Computed values

[DFT (PBEsol)] Zn2PN3 (Cmc21), Ni substituting for P, 12.5% Ni: net spin magnetisation per cell = 1 Bohr magnetons, largest on-site spin moment = 0.480 Bohr magnetons
[PBEsol+SOC] LiRbTe (P4/nmm, #129), neutral interstitial H, 48-atom cell: net spin magnetisation per cell = 0.973 Bohr magnetons, largest magnitude of the atomic orbital moment μ_L = 0.005 Bohr magnetons
[DFT (PBEsol)] Pt3In7 (Im-3m), V substituting for In (4-fold site), 1 in 28 (remark: doubtful): net spin magnetisation per cell = 3.06 Bohr magnetons
[DFT-LDA] ilmenite-type zinc metastannate (R-3, #148), vanadium-on-Zn substitution, 25% V (remark: doubtful: the moment doesn't fit the electron count, so bands are partly filled on this k-mesh): net spin magnetisation per cell = 2.71 Bohr magnetons, largest on-site spin moment = 2.187 Bohr magnetons
[r2SCAN+D3(BJ)] ferric chloride (P1, #1), Mn-on-Fe substitution (site 1 of 2), 1 in 8: net spin magnetisation per cell = 1 Bohr magnetons, largest on-site spin moment = 3.851 Bohr magnetons
[r2SCAN meta-GGA] SnFeNbLi (F-43m, #216), neutral Sn antisite on the Fe site, 32-atom cell (remark: doubtful: the moment doesn't fit the electron count, so bands are partly filled on this k-mesh): net spin magnetisation per cell = 4.519 Bohr magnetons, largest on-site spin moment = 1.427 Bohr magnetons
[DFT (PBEsol)] Zn2CdS3 (Cm, #8), neutral missing Zn atom (site 4 of 4), 36-atom cell (remark: doubtful: the moment doesn't fit the electron count, so bands are partly filled on this k-mesh): net spin magnetisation per cell = 0.500 Bohr magnetons, largest on-site spin moment = 0.078 Bohr magnetons
[DFT-LDA] CsCl-type InPd, Cr-on-Pd substitution, 1 in 16 (remark: doubtful): net spin magnetisation per cell = 3.102 Bohr magnetons
[DFT (PBEsol)] chalcopyrite zinc germanium arsenide, W-on-Ge substitution, 1 in 10: net spin magnetisation per cell = 1.968 Bohr magnetons, largest on-site spin moment = 0.932 Bohr magnetons
[r2SCAN meta-GGA] CsCu3O2 (P-3m1), Mn substituting for Cu, 1 in 18: net spin magnetisation per cell = 4 Bohr magnetons, largest on-site spin moment = 3.475 Bohr magnetons
[DFT (PBEsol)] Al3Ga3InAs7 (R3m, #160), neutral As antisite on the Al site (site 3 of 3), 42-atom cell (remark: doubtful: it relaxed to a cell whose proportions differ from the given one's by over 8%): net spin magnetisation per cell = 0.091 Bohr magnetons, largest on-site spin moment = 0.011 Bohr magnetons
[r2SCAN meta-GGA] La2OS2 (Ibam), N substituting for O, 1 in 6: net spin magnetisation per cell = 1 Bohr magnetons, largest on-site spin moment = 0.606 Bohr magnetons
[DFT (PBEsol)] ordered In0.5Ga0.5AlO3 (R3m, #160), Zn-on-Ga substitution, 1 in 4: net spin magnetisation per cell = 1 Bohr magnetons, largest on-site spin moment = 0.261 Bohr magnetons
[r2SCAN+D3(BJ)-ATM] ordered Cd0.25Zn0.75S0.75Se0.25 (P3m1, #156), Ga-on-Cd substitution (next to 4 S), 1 in 8 (remark: doubtful: the moment doesn't fit the electron count, so bands are partly filled on this k-mesh): net spin magnetisation per cell = 0.778 Bohr magnetons, largest on-site spin moment = 0.203 Bohr magnetons
[DFT (PBEsol)] Al10Ge2O19 (Cmc2_1, #36), P-on-O substitution (site 15 of 15), 1 in 38 (remark: doubtful: two programs disagree under PBEsol): net spin magnetisation per cell = 0.500 Bohr magnetons
[r2SCAN meta-GGA] AlCa3Na3Sb4 (P6_3mc, #186), Sc-on-Ca substitution, 1 in 12 (remark: doubtful: the moment doesn't fit the electron count, so bands are partly filled on this k-mesh): net spin magnetisation per cell = 0.504 Bohr magnetons, largest on-site spin moment = 0.372 Bohr magnetons
[SOGGA] GeSi2 (Pmna, #53), Co-on-Si substitution (next to 4 Si), 1 in 16 (remark: doubtful): net spin magnetisation per cell = 0.104 Bohr magnetons, largest on-site spin moment = 0.053 Bohr magnetons
[r2SCAN+rVV10] LiNbO3-type ZnTiO3 (R3c), As substituting for O, 1 in 24: net spin magnetisation per cell = 1 Bohr magnetons, largest on-site spin moment = 0.332 Bohr magnetons
[r2SCAN+rVV10] SiGe (P-4m2), neutral Ge vacancy (next to 2 Ge and 2 Si), 64-atom cell (remark: doubtful: the moment doesn't fit the electron count, so bands are partly filled on this k-mesh): net spin magnetisation per cell = 0.750 Bohr magnetons, largest on-site spin moment = 0.121 Bohr magnetons
[r2SCAN+D3(BJ)-ATM] InGa5As3Sb3 (Pmm2), neutral Sb vacancy (site 3 of 3), 24-atom cell (remark: doubtful): net spin magnetisation per cell = 0.469 Bohr magnetons, largest on-site spin moment = 0.057 Bohr magnetons
[r2SCAN meta-GGA] V3SrO7 (Pmmn, #59), Au-on-vanadium substitution (10-fold site), 16.7% Au: net spin magnetisation per cell = 4 Bohr magnetons, largest on-site spin moment = 0.766 Bohr magnetons
[r2SCAN meta-GGA] chalcopyrite zinc tin phosphide, Zr-on-Zn substitution, 1 in 10: net spin magnetisation per cell = 2 Bohr magnetons, largest on-site spin moment = 0.704 Bohr magnetons
[r2SCAN meta-GGA] BiNa2SbTe4 (P2/m, #10), Ti-on-Sb substitution, 1 in 4: net spin magnetisation per cell = 1 Bohr magnetons, largest on-site spin moment = 0.994 Bohr magnetons
[HSE06 hybrid DFT] lithium niobate-type zinc metagermanate, Na-on-Zn substitution, 1 in 8 (remark: doubtful): net spin magnetisation per cell = 1 Bohr magnetons
[rVV10] beta-GaSe (P63/mmc), Fe substituting for Se, 1 in 16 (remark: doubtful): net spin magnetisation per cell = 2.011 Bohr magnetons
[r2SCAN meta-GGA] RuScSr2O6 (R-3, #148), F-on-O substitution, 1 in 18 (remark: not the ground state; doubtful: two programs disagree under PBEsol): net spin magnetisation per cell = 8 Bohr magnetons
[vdW-DF-cx] V2CaO5 (Pmmn, #59), S-on-O substitution (next to 1 V), 1 in 20 (remark: not the ground state): net spin magnetisation per cell = 8 Bohr magnetons, largest on-site spin moment = 1.045 Bohr magnetons
[r2SCAN meta-GGA] ZrMoO4 (I41/amd), Ti substituting for Zr, 1 in 4: net spin magnetisation per cell = 8 Bohr magnetons, largest on-site spin moment = 1.423 Bohr magnetons
[MS0] TaLa2KO6 (C2/m, #12), Cl-on-O substitution (site 1 of 4), 1 in 24: net spin magnetisation per cell = 1 Bohr magnetons, largest on-site spin moment = 0.091 Bohr magnetons
[r2SCAN meta-GGA] Mn2GeI6, neutral Mn antisite on the Ge site in a sheet, 36-atom cell (remark: not the ground state): net spin magnetisation per cell = 45 Bohr magnetons, largest on-site spin moment = 4.664 Bohr magnetons
[r2SCAN meta-GGA] zinc-blende CdTe (F-43m), Hf substituting for Cd, 1 in 16 (remark: doubtful: the moment doesn't fit the electron count, so bands are partly filled on this k-mesh): net spin magnetisation per cell = 1.75 Bohr magnetons, largest on-site spin moment = 0.913 Bohr magnetons
[DFT-LDA] cadmium cyanamide (R-3m, #166), Cr-on-Cd substitution, 1 in 8: net spin magnetisation per cell = 4 Bohr magnetons, largest on-site spin moment = 3.469 Bohr magnetons